Calculated properties

Formula & Case & Method & Remark & Kinetic energy of the projectile at t = 38.3 fs [eV] & Kinetic energy of the projectile at t = 44.9 fs [eV] & Kinetic energy of the projectile at t = 108.5 fs [eV] & Kinetic energy of the projectile at t = 257.7 fs [eV] & Kinetic energy of the projectile at t = 452.7 fs [eV] & Kinetic energy of the projectile at t = 725.7 fs [eV] \\
\hline
Cl-modified Si(100) (13.5 Cl nm⁻² added to the bare p(2×2) buckled-dimer reconstruction) & one impact of a neutral 25 eV Ar atom, incident along the normal, on a line that passes 1.76 Å from Cl 2.7 Å below the top and 1.50 Å from Si 7.7 Å below the top, slab at 0 K, depths below the host's highest atom, negative above it & r2SCAN molecular dynamics & one trajectory, not a mean & 20.29 & 18.22 & 4.85 & 2.60 & 0.39 & 0.95 \\